Computed values

Within r²SCAN+U, NiPt3O6 (Cmmm) is found to have a largest magnetic moment from the spin density integrated over an atomic sphere of 1.73 Bohr magnetons.

Ca2FePtO6 (P21/c) was studied in r²SCAN+U, where its largest magnetic moment from the spin density integrated over an atomic sphere equals 3.89 Bohr magnetons and its energy of the lowest competing magnetic order relative to the lowest altermagnetic order equals -18 meV per magnetic atom.

ZnCoTe3O8 (C2) was studied in r²SCAN+U, where its largest magnetic moment from the spin density integrated over an atomic sphere equals 2.58 Bohr magnetons and its energy of the lowest competing magnetic order relative to the lowest altermagnetic order equals -2.6 meV per magnetic atom.

Li2CeNiO4 (I-4m2) was studied in r²SCAN+U, where its largest magnetic moment from the spin density integrated over an atomic sphere equals 1.65 Bohr magnetons.

Within DFT (r2SCAN), ordered Cr2Se1.5S1.5 (R3) is found to have a largest magnetic moment from the spin density integrated over an atomic sphere of 2.76 Bohr magnetons.

Y8Ru (P-62m) was studied in DFT (r2SCAN), where its largest magnetic moment from the spin density integrated over an atomic sphere equals 0.24 Bohr magnetons.

Within DFT (r2SCAN), La2FeCo3 (Cmcm) is found to have a largest magnetic moment from the spin density integrated over an atomic sphere of 2.88 Bohr magnetons and an energy of the lowest competing magnetic order relative to the lowest altermagnetic order of -126 meV per magnetic atom.

Within r²SCAN+rVV10, Rb2La2USe6 (C2/m) is found to have a largest magnetic moment from the spin density integrated over an atomic sphere of 2.00 Bohr magnetons.

WFeRuZn (F-43m) was studied in DFT (r2SCAN), where its largest magnetic moment from the spin density integrated over an atomic sphere equals 2.32 Bohr magnetons.

Sc3Fe8Al (R3m) was studied in DFT (r2SCAN), where its largest magnetic moment from the spin density integrated over an atomic sphere equals 2.59 Bohr magnetons.

Within r²SCAN+U+rVV10, NH4VBr3 (P63) is found to have a largest magnetic moment from the spin density integrated over an atomic sphere of 2.54 Bohr magnetons and an energy of the lowest competing magnetic order relative to the lowest altermagnetic order of -0.6 meV per magnetic atom.

Within r²SCAN+U, La3Al2VO9 (C2/m) is found to have a largest magnetic moment from the spin density integrated over an atomic sphere of 1.45 Bohr magnetons.

Within r²SCAN+rVV10, Tl3TcF7 (Cm) is found to have a largest magnetic moment from the spin density integrated over an atomic sphere of 1.71 Bohr magnetons.

Sr2Fe2P2N (C2/m) was studied in DFT (r2SCAN), where its largest magnetic moment from the spin density integrated over an atomic sphere equals 2.63 Bohr magnetons.

Within DFT (r2SCAN), Na3Hg2IrO6 (C2/m) is found to have a largest magnetic moment from the spin density integrated over an atomic sphere of 0.84 Bohr magnetons.

Within r²SCAN+U, Na2CrCl4 (P21/c) is found to have a largest magnetic moment from the spin density integrated over an atomic sphere of 3.46 Bohr magnetons and an energy of the lowest competing magnetic order relative to the lowest altermagnetic order of -2.2 meV per magnetic atom.

Na2Cr(CO3)(PO4) (P21/m) was studied in r²SCAN+U, where its largest magnetic moment from the spin density integrated over an atomic sphere equals 2.47 Bohr magnetons.

Within r²SCAN+U, KMnP4O12 (C2/m) is found to have a largest magnetic moment from the spin density integrated over an atomic sphere of 3.35 Bohr magnetons and an energy of the lowest competing magnetic order relative to the lowest altermagnetic order of -2.6 meV per magnetic atom.

MnAu3In (P21/m) was studied in DFT (r2SCAN), where its largest magnetic moment from the spin density integrated over an atomic sphere equals 4.16 Bohr magnetons.

Within DFT (r2SCAN), CaLa3 (P4/mmm) is found to have a largest magnetic moment from the spin density integrated over an atomic sphere of 0.10 Bohr magnetons.

Cu3WO6 (Pa-3) was studied in r²SCAN+U, where its largest magnetic moment from the spin density integrated over an atomic sphere equals 0.68 Bohr magnetons and its energy of the lowest competing magnetic order relative to the lowest altermagnetic order equals -2.7 meV per magnetic atom.

Within DFT (r2SCAN), LaYMn2Si2 (P4mm) is found to have a largest magnetic moment from the spin density integrated over an atomic sphere of 3.60 Bohr magnetons and an energy of the lowest competing magnetic order relative to the lowest altermagnetic order of -21 meV per magnetic atom.

CrRh6Zn (P4/mmm) was studied in DFT (r2SCAN), where its largest magnetic moment from the spin density integrated over an atomic sphere equals 2.52 Bohr magnetons.

Within DFT (r2SCAN), La4RuAu3 (P4/mmm) is found to have a largest magnetic moment from the spin density integrated over an atomic sphere of 0.49 Bohr magnetons.

Within r²SCAN+rVV10, CrGeON (P4/nmm) is found to have a largest magnetic moment from the spin density integrated over an atomic sphere of 1.94 Bohr magnetons.

NaCm(CO3)2 (Pmc21) was studied in DFT (r2SCAN), where its largest magnetic moment from the spin density integrated over an atomic sphere equals 6.54 Bohr magnetons and its energy of the lowest competing magnetic order relative to the lowest altermagnetic order equals -0.6 meV per magnetic atom.

mawbyite (PbFe2(AsO4)2(OH)2) was studied in r²SCAN+U, where its largest magnetic moment from the spin density integrated over an atomic sphere equals 3.99 Bohr magnetons and its energy of the lowest competing magnetic order relative to the lowest altermagnetic order equals -3.5 meV per magnetic atom.

Within r²SCAN+rVV10, KTlAgBr6 (C2) is found to have a largest magnetic moment from the spin density integrated over an atomic sphere of 0.31 Bohr magnetons.

Within r²SCAN+U, SrCoCmSbO6 (Cm) is found to have a largest magnetic moment from the spin density integrated over an atomic sphere of 6.43 Bohr magnetons.

Within DFT (r2SCAN), TaCoNi2 (Pmmn) is found to have a largest magnetic moment from the spin density integrated over an atomic sphere of 1.39 Bohr magnetons.

kanonaite (MnAlSiO5) was studied in r²SCAN+U, where its largest magnetic moment from the spin density integrated over an atomic sphere equals 3.26 Bohr magnetons and its energy of the lowest competing magnetic order relative to the lowest altermagnetic order equals -58 meV per magnetic atom.

Within r²SCAN+U, MnFeF4 (P21/c) is found to have a largest magnetic moment from the spin density integrated over an atomic sphere of 4.24 Bohr magnetons, an average spin splitting in the highest 1 eV of occupied states of 0.023 eV, an average spin splitting in the lowest 1 eV of unoccupied states of 0.012 eV and an energy of the lowest competing magnetic order relative to the lowest altermagnetic order of 5.0 meV per magnetic atom.